Calculated properties

compound	case	method	remark	result
O on N's site with added H near the interface of Al2O3 on Al0.25Ga0.75N(0001)	Al₂O₃/Al₀.₂₅Ga₀.₇₅N interface 1, gallium-polar (0001) orientation of the Al₀.₂₅Ga₀.₇₅N, 3.6 Å into the Al₀.₂₅Ga₀.₇₅N	TASK	one site in one model; the same calculation in HSE06 missed its lab check	(+2/0) charge transition level above the VBM of Al₀.₂₅Ga₀.₇₅N 1.81 eV
a Ga vacancy with added H near the interface of Si3N4 on the polar faces of Al0.25Ga0.75N	3.2 Å into the Al0.25Ga0.75N from interface 1, the metal face, (0001), of Al0.25Ga0.75N against Si3N4	HSE06 hybrid DFT	one site in one model; a metastable level; the defect moves or rebonds away from this site; includes a wider rearrangement of the stack; a broken-symmetry spin state; this method missed its lab check	(+2/+1) charge transition level above the VBM of Al₀.₂₅Ga₀.₇₅N 0.64 eV
Ga dangling bond (backed by three N) with the Ga replaced by Ge, near the interface of SiO₂ on the polar faces of Al₀.₂₅Ga₀.₇₅N	cation-polar (0001) Al₀.₂₅Ga₀.₇₅N/SiO₂ interface #1, site 0.5 Å into Al₀.₂₅Ga₀.₇₅N	r2SCAN meta-GGA	one site in one model; one charge is only metastable; the carrier is trapped on other atoms nearby; the same calculation in HSE06 missed its lab check	(-1/-2) charge transition level above the VBM of Al₀.₂₅Ga₀.₇₅N 3.55 eV